DFT (LDA) run on Ca3MgO4 (Pm-3m) (remark: doubtful: it includes the strain energy of another functional's geometry) finished: formation energy referenced to the Fm-3m phases of CaO and MgO = 101.8 meV/atom